- brookite TiO2(001) (Pbca, free-standing slab, 7 cation layers), indices defined for lattice constants 9.2, 5.4, 5.1 Å, nothing adsorbed: LDA on r2SCAN+rVV10 geometries (remark: not checked against measurements) surface energy (mean of both faces) 1.33 J/m², magnitude of the difference between its faces' vacuum levels 0.00 eV
- a free-standing (110) film of 8 cation layers cut from polar orthorhombic (Pca21) Hf0.5Zr0.5O2, polar axis c, Hf and Zr in alternate planes, bare: HSE06 on r2SCAN+rVV10 geometries (remark: not checked against measurements) surface energy (mean of both faces) 1.59 J/m², energy relative to the bulk monoclinic (P21/c) phase 523.6 meV per cation, energy of the crystal that it was cut from relative to the bulk monoclinic (P21/c) phase 67.1 meV per cation, magnitude of the difference between its faces' vacuum levels 0.00 eV
- NbSi2 (P6422), (11-20) surface, outer planes as cut: Si2/Nb2Si2/NbSi2/Si2 at depths of 0.0/0.1/1.3/2.4 Å: RPBE//rev-vdW-DF2 (remark: not checked against measurements) surface energy 1.83 J/m²
- unsupported 6-cation-layer (100) slab cleaved from ferroelectric o-ZrO2 (Pca21), polar axis: c, adsorbate: O as peroxide, atoms added per face per cell: 1, cell area: 26 Å²: LDA on r2SCAN+rVV10 geometries (remark: not checked against measurements; it may have no barrier to the lower form; only metastable) surface energy (mean of both faces, relative to the crystal and free O2 at 0 K) 1.48 J/m², energy relative to the bulk monoclinic (P21/c) phase and free O2 at 0 K 435.8 meV per cation, energy change from the bare film (per O added as a peroxide, taking up O2, negative if favorable) -0.417 eV, magnitude of the difference between its faces' vacuum levels 0.00 eV